Computed values

| crystal | space group | case | functional | remark | result |
|---|---|---|---|---|---|
| BaCaRh2Ge2 | P4mm | neutral Ge-on-Rh antisite, 24-atom cell, from the pure elements | optB88-vdW | - | defect formation energy 1.7 eV |
| MgPd4As2 | P1 | neutral As on the Mg site (As_Mg) (12-fold site), 28-atom cell | DFT (r2SCAN) | - | density of states within about 0.4 eV of the Fermi level 0.391 states/eV per atom |
| La6P5S | C2/m | neutral vacant P site (Va_P) (site 3 of 3), 36-atom cell | r²SCAN+SOC | - | density of states within about 0.4 eV of the Fermi level 0.330 states/eV per atom |
| MgZnSn3O8 | Cm | neutral Sn vacancy (site 2 of 2), 26-atom cell, from the pure elements | DFT (r2SCAN) | - | defect formation energy 11.1 eV |
| FePt3 | P4/mmm | Si substituting for Pt (site 2 of 2), 1 in 24 | DFT-PBEsol | - | density of states within about 0.4 eV of the Fermi level 0.872 states/eV per atom; spin polarisation near the Fermi level 1.45 %; net spin moment of the cell 0.161 μB; largest spin moment on one atom 3.298 μB |
| HfPt4Se9Te | P3m1 | neutral vacant Se site (Va_Se) (site 1 of 9), 45-atom cell | r²SCAN+D3(BJ)-ATM | - | density of states within about 0.4 eV of the Fermi level 0.216 states/eV per atom |
| BaMgS2 | Pmmn | (010) face, 12.5 Å film | WC | - | theoretical smallest direct gap 1.981 eV |
| Sn4BiTe5 | I4/m | Se substituting for Te (next to 1 Bi and 5 Sn), 1 in 15 | PET-OMAD-S (machine-learned potential) | - | substitution energy -0.2 eV |
| W2As3 | C2/m | Zn on the W site (Zn_W) (8-fold site), 1 in 12 | DFT (r2SCAN) | - | lattice constant a 13.20 Å; lattice constant b 3.360 Å; lattice constant c 9.623 Å; mean distance from the doped site to its 8 nearest neighbours 2.696 Å; change in volume per atom 0.864 % |
| V3Mo3Si2 | R32 | - | DFT-PBEsol | - | density of states within about 0.4 eV of the Fermi level 0.505 states/eV per atom |
| La3TiPd12 | P4/mmm | Hf on the La site (Hf_La) (site 1 of 2), 1 in 6 | WC | doubtful: it includes the strain energy of another functional's geometry | substitution energy -0.4 eV |
| YGaAl6N8 | P-42m | neutral Cu interstitial (Cu_i), 32-atom cell | AM05 | doubtful | net spin moment of the cell 0.007 μB; largest spin moment on one atom 0.000 μB |
| Ir6Zn5Ge | Cmmm | - | PET-MAD-S 1.6 (machine-learned potential) | without LO-TO splitting | top optical phonon 251 cm⁻¹ |
| ZrTiGe | I4/mmm | - | PET-OMat-S (machine-learned potential) | - | shear modulus (Hill average) 59.43 GPa; Young's modulus (Hill average) 153.3 GPa; elastic constant C11 157.1 GPa; elastic constant C12 122.5 GPa; elastic constant C13 70.58 GPa; elastic constant C33 255.9 GPa |
| Ga3AlAs4 | P3m1 | neutral Al on the Ga site (Al_Ga) (site 3 of 6), 48-atom cell, from the pure elements | DFT-PBEsol | - | defect formation energy -0.3 eV |
| HfTi2CrC4 | C2/m | (010) face, 6.1 Å film | DFT (r2SCAN) | - | surface energy 3.2 J/m² |